a free-standing (001) film of 6 cation layers cut from polar orthorhombic (Pca21) HfO2, polar axis c, with 1 × (O replaced by 2 F) on each face per 26 Å² cell, faces named by its polarization as cut / r2SCAN+rVV10 (remark: not checked against measurements; the film left that phase as it relaxed, and what it became depends on the search) / cation layer 1–2 spacing change vs. bulk (layer 1 at the positive polar face) 4.2 % / cation layer 2–3 spacing change vs. bulk (layer 1 at the positive polar face) 3.4 %
a free-standing (11-20) film of 7 cation layers cut from hexagonal (P-3m1) La2O3, indexed on a 3.9 × 3.9 × 6.1 Å cell, bare / r2SCAN+rVV10 (remark: this method missed its lab check) / surface relaxation of the metal-layer spacing d_1,2 compared with the bulk crystal (first layer outermost, mean of both surfaces) -5.0 % / surface relaxation of the metal-layer spacing d_2,3 compared with the bulk crystal (first layer outermost, mean of both surfaces) 2.3 % / surface relaxation of the metal-layer spacing d_3,4 compared with the bulk crystal (first layer outermost, mean of both surfaces) -0.1 %
a free-standing (100) film of 6 cation layers cut from antipolar orthorhombic (Pbca) Hf0.5Zr0.5O2, indexed on a 10.0 × 5.2 × 5.1 Å cell, Hf and Zr in alternate planes, with 1 HCl taken up on each face per 27 Å² cell / r2SCAN+rVV10 (remark: not checked against measurements) / surface relaxation of the metal-layer spacing d_1,2 compared with the bulk crystal (first layer outermost, mean of both surfaces) 0.4 % / surface relaxation of the metal-layer spacing d_2,3 compared with the bulk crystal (first layer outermost, mean of both surfaces) 0.1 % / surface relaxation of the metal-layer spacing d_3,4 compared with the bulk crystal (first layer outermost, mean of both surfaces) 0.0 %
free-standing rs-AlN(110) (bulk space group Fm-3m, thickness of 10 cation layers), 2×2 slab model with a 46 Å² cross section, 2 H$_{2}$O added to each of its two faces / r2SCAN+rVV10 (remark: not checked against measurements) / surface relaxation of the metal-layer spacing d_1,2 compared with the bulk crystal (first layer outermost, mean of both surfaces) -7.8 % / surface relaxation of the metal-layer spacing d_2,3 compared with the bulk crystal (first layer outermost, mean of both surfaces) 4.9 % / surface relaxation of the metal-layer spacing d_3,4 compared with the bulk crystal (first layer outermost, mean of both surfaces) -1.9 % / surface relaxation of the metal-layer spacing d_4,5 compared with the bulk crystal (first layer outermost, mean of both surfaces) 1.0 % / surface relaxation of the metal-layer spacing d_5,6 compared with the bulk crystal (first layer outermost, mean of both surfaces) -0.8 %